Calculated properties

With RPBE + dilute-defect thermodynamics, we obtain for Si on Ru's site in Ru2Si (space group Pnma) (the 4c Ru site whose nearest neighbor is Si at 2.45 Å) (remark: not checked against measurements) an effective formation energy at low temperature (stoichiometric crystal) of 0.98 eV.

Calculations on the silicon self-interstitial (Si$_{\mathrm{i}}$) in PdSi (space group Pnma) (forcing a single Pd atom off its regular site) with PBEsol + dilute-defect thermodynamics (remark: not checked against measurements) yield an effective formation energy at low temperature (stoichiometric crystal) of 2.70 eV.

Calculations on W on Si's site in WSi2 (space group I4/mmm) with r²SCAN + dilute-defect thermodynamics (remark: not checked against measurements) yield an effective formation energy at low temperature (stoichiometric crystal) of 5.17 eV.

With PBEsol + dilute-defect thermodynamics, we obtain for the silicon vacancy (V$_{\mathrm{Si}}$) in SiZr (space group Cmcm) (remark: not checked against measurements) an effective formation energy at low temperature (stoichiometric crystal) of 2.43 eV.

With RPBE + dilute-defect thermodynamics, we obtain for the silicon self-interstitial (Si$_{\mathrm{i}}$) in RuSi (space group Pm-3m) (remark: not checked against measurements; may not be converged with the cell's size) an effective formation energy at low temperature (stoichiometric crystal) of 5.94 eV.

With r²SCAN + dilute-defect thermodynamics, we obtain for the scandium vacancy (V$_{\mathrm{Sc}}$) in Al$_{3}$Sc (space group Pm-3m) (remark: not checked against measurements) an effective formation energy at low temperature (stoichiometric crystal) of 1.24 eV.

Calculations on the nickel vacancy (V$_{\mathrm{Ni}}$) in NiSi (space group Pnma) with r²SCAN + dilute-defect thermodynamics (remark: not checked against measurements) yield an effective formation energy at low temperature (stoichiometric crystal) of 1.38 eV.

Calculations on Al vacancy in Ni2Al3 (space group P-3m1) (the 1a Al site) with r²SCAN + dilute-defect thermodynamics (remark: not checked against measurements) yield an effective formation energy at low temperature (stoichiometric crystal) of 2.95 eV.